Calculated properties

We ran r2SCAN with HSE06's shift on amorphous (Ta2O5)0.562(BaO)0.438 (remark: a learned potential made the glass) and found that its theoretical Tauc-plot optical bandgap is 4.86 eV and its refractive index (633 nm) is 2.002.

We ran r2SCAN with HSE06's shift on amorphous (GeO2)0.565(SiO2)0.305(La2O3)0.13 (remark: a learned potential made the glass) and found that its theoretical Tauc-plot optical bandgap is 5.28 eV and its refractive index (633 nm) is 1.737.

We ran r2SCAN with HSE06's shift on amorphous Ge22Se78 (at.%) (remark: a learned potential made the glass; this method failed a lab check: Tauc gap, between like materials) and found that its theoretical Tauc-plot optical bandgap is 1.78 eV.

We ran r2SCAN with HSE06's shift on amorphous Ge32Si24Te44 (at.%) (remark: a learned potential made the glass; this method failed a lab check: Tauc gap, between like materials) and found that its theoretical Tauc-plot optical bandgap is 0.688 eV.

We ran r2SCAN with HSE06's shift on amorphous Hf72Sr28 oxide (remark: a learned potential made the glass) and found that its theoretical Tauc-plot optical bandgap is 5.42 eV and its refractive index (633 nm) is 1.973.

When amorphous (ZrO2)0.597(HfO2)0.298(Al2O3)0.105 is calculated with r2SCAN with HSE06's shift (remark: a learned potential made the glass), the theoretical Tauc-plot optical bandgap is 5.26 eV and the refractive index (633 nm) is 2.075.

We ran r2SCAN with HSE06's shift on amorphous (TiO2)0.817(Al2O3)0.136(Ta2O5)0.047 (remark: a learned potential made the glass) and found that its theoretical Tauc-plot optical bandgap is 4.14 eV and its refractive index (633 nm) is 2.255.

We ran r2SCAN with HSE06's shift on amorphous Ge48Si16S36 (remark: a learned potential made the glass; this method failed a lab check: Tauc gap, between like materials) and found that its theoretical Tauc-plot optical bandgap is 0.827 eV.

When amorphous Ga8Ge28Se64 (at.%) is calculated with r2SCAN with HSE06's shift (remark: a learned potential made the glass; this method failed a lab check: Tauc gap, between like materials), the theoretical Tauc-plot optical bandgap is 1.53 eV.

When amorphous (La2O3)0.408(HfO2)0.592 is calculated with r2SCAN with HSE06's shift (remark: a learned potential made the glass), the theoretical Tauc-plot optical bandgap is 5.28 eV and the refractive index (633 nm) is 2.064.

When amorphous (Lu2O3)0.5(Ta2O5)0.5 is calculated with r2SCAN with HSE06's shift (remark: a learned potential made the glass), the theoretical Tauc-plot optical bandgap is 5.02 eV and the refractive index (633 nm) is 2.038.

When amorphous (SiO2)0.54(BaO)0.39(MgO)0.07 is calculated with r2SCAN with HSE06's shift (remark: a learned potential made the glass), the theoretical Tauc-plot optical bandgap is 6.03 eV and the refractive index (633 nm) is 1.656.

When amorphous Si38Zr36La26 oxide is calculated with r2SCAN with HSE06's shift (remark: a learned potential made the glass), the theoretical Tauc-plot optical bandgap is 5.57 eV and the refractive index (633 nm) is 1.910.

We ran r2SCAN with HSE06's shift on amorphous Sn53In24Ge23 oxide (remark: a learned potential made the glass) and found that its theoretical Tauc-plot optical bandgap is 2.32 eV and its refractive index (633 nm) is 2.040.

We ran r2SCAN with HSE06's shift on amorphous Si0.62Al0.38O0.61N0.8 (remark: a learned potential made the glass) and found that its theoretical Tauc-plot optical bandgap is 4.99 eV and its refractive index (633 nm) is 1.853.

When amorphous (SiO2)0.789(Al2O3)0.081(SrO)0.13 is calculated with r2SCAN with HSE06's shift (remark: a learned potential made the glass), the theoretical Tauc-plot optical bandgap is 6.85 eV and the refractive index (633 nm) is 1.540.

When amorphous TiO2–PbO (83 mol% TiO2, 17 mol% PbO) is calculated with r2SCAN with HSE06's shift (remark: a learned potential made the glass), the theoretical Tauc-plot optical bandgap is 3.82 eV and the refractive index (633 nm) is 2.410.

We ran r2SCAN with HSE06's shift on amorphous La0.71Al0.2Si0.09O1.37N0.12 (remark: a learned potential made the glass) and found that its theoretical Tauc-plot optical bandgap is 4.21 eV and its refractive index (633 nm) is 2.022.

When amorphous Sn14Ge32As11Te43 (at.%) is calculated with r2SCAN with HSE06's shift (remark: a learned potential made the glass; this method failed a lab check: Tauc gap, between like materials), the theoretical Tauc-plot optical bandgap is 0.452 eV.

When amorphous Sb40Se39S21 (at.%) is calculated with r2SCAN with HSE06's shift (remark: a learned potential made the glass; this method failed a lab check: Tauc gap, between like materials), the theoretical Tauc-plot optical bandgap is 1.55 eV.

We ran r2SCAN with HSE06's shift on amorphous Al0.73La0.19Si0.08O0.62N0.62 (remark: a learned potential made the glass) and found that its theoretical Tauc-plot optical bandgap is 4.22 eV and its refractive index (633 nm) is 2.003.

We ran r2SCAN with HSE06's shift on amorphous (Al2O3)0.476(TiO2)0.387(Y2O3)0.137 (remark: a learned potential made the glass) and found that its theoretical Tauc-plot optical bandgap is 4.37 eV and its refractive index (633 nm) is 1.902.

We ran r2SCAN with HSE06's shift on amorphous La0.75Mg0.25O1.12N0.17 (remark: a learned potential made the glass) and found that its theoretical Tauc-plot optical bandgap is 3.19 eV and its refractive index (633 nm) is 2.146.

We ran r2SCAN with HSE06's shift on amorphous (HfO2)0.52(BaO)0.48 (remark: a learned potential made the glass) and found that its theoretical Tauc-plot optical bandgap is 5.06 eV and its refractive index (633 nm) is 1.919.